Formula; Case; Method; Remark; Result
In/Nb co-doped tetragonal ZrO2 (P42/nmc) with 3.12% In and 3.12% Nb on the cation sites; no applied stress, one SQS realization with cell contents Zr30InNbO64; r2SCAN+rVV10; not checked against measurements; "minimum pseudocubic lattice parameter 5.081 Å; pseudocubic lattice parameter bpc, with apc ≤ bpc ≤ cpc 5.082 Å; long-axis lattice parameter of the pseudocubic cell 5.211 Å"
gas-phase ion-pair formation e⁻ + ZnCpCl → ZnCl⁻ + Cp⁺ + e⁻; -; ωB97M-V//ωB97X-D3(BJ); not checked against measurements; thermochemical onset at 0 K 9.08 eV
initially bare a-InGaZnO4 with 6.0 HCl adsorbed per nm²; removal of one surface atom as ZnCl2(g), 1.16 nm² slab cell; rev-vdW-DF2//r2SCAN+rVV10; "not checked against measurements; a rebuilt layer, which a real surface needn't reach; an upper bound; one patch of a glass that a learned potential made"; energy required for removal at the least strongly held site found, any ligands being taken from the surface 1.75 eV
amorphous Al2O3 film surface with an areal OH density of 7.2/nm²; "reaction [C2H3O2]* + Ru(EtCp)2 → EtCp* + [C2H3O2]Ru(EtCp)* (Ru(EtCp)2 = bis(ethylcyclopentadienyl)ruthenium) at a full inhibitor layer of acetic acid (bound by AcOH + OH* → C2H3O2* + H2O; 5.4 per nm²), less one molecule per cell,, 1.11 nm² slab cell, gas phase at 10 Pa"; transition-state theory on r2SCAN+rVV10; "not checked against measurements; from a constrained structure, not a true saddle; one patch of a glass that a learned potential made; the final products' energy is unknown; the reference layer relaxed to a lower form; the slab has a lower form; with estimated vibrations"; "log₁₀ of the net reaction rate per surface site (s⁻¹) at 150 °C, side reactions ignored -44.3; log₁₀ of the net reaction rate per surface site (s⁻¹) at 250 °C, side reactions ignored -36.3; log₁₀ of the net reaction rate per surface site (s⁻¹) at 350 °C, side reactions ignored -30.8"
Cl_O in amorphous In-Zn oxide (In:Zn = 1:2); Fermi level at Ec, μ referenced to ½E[Cl2] and ½E[O2]; DFT (r2SCAN); "a learned potential made the glass; not checked against measurements"; standard deviation of the formation energy over sites, charge state +1 0.39 eV
La_Si in the W(110)/a-SiO2/W(110) stack with 1.8 excess O per nm²; interface 1, 3.0 Å from the electrode's outer plane, site bound to 4 O, 8.8×10¹³ /cm²; hybrid DFT (HSE06); "one site in one model; the defect moves or rebonds away from this site; includes another atom's leaving its site; a hybrid's energy for a metal is a doubtful reference; not checked against measurements"; formation energy at the electrode's Fermi level (against double hcp La and Si) -3.13 eV
gas-phase reaction BMe2(dmae) → BMe2 + dmae; dmae: 2-dimethylaminoethoxo; a collision-limit estimate on PBE0-D3(BJ); not checked against measurements; "log10 of the upper limit to the high-pressure-limit rate constant (s⁻¹) at 200 °C -38.2; log10 of the upper limit to the high-pressure-limit rate constant (s⁻¹) at 300 °C -27.7; log10 of the upper limit to the high-pressure-limit rate constant (s⁻¹) at 400 °C -20.4"
mono-H-terminated Si(100)-(2×1) (one H bonded to each dimer atom); etch step (*Si)2(*SiH)Si(OH) + H2O(g) + H2O(g) → (*Si)(*SiH)Si(OH)2 + *SiH + H2O(g) (H2O breaking the Si-Si back bond, with a second H2O as the proton's relay), 1.18 nm² slab cell; transition-state theory on ωB97M-V//r2SCAN+rVV10; r2SCAN+rVV10 missed its lab check on barriers; "log10 of the unimolecular rate constant in s⁻¹ at 25 °C, adsorbed state to transition state -18.7; log10 of the unimolecular rate constant in s⁻¹ at 250 °C, adsorbed state to transition state -6.2; log10 of the unimolecular rate constant in s⁻¹ at 600 °C, adsorbed state to transition state 0.4"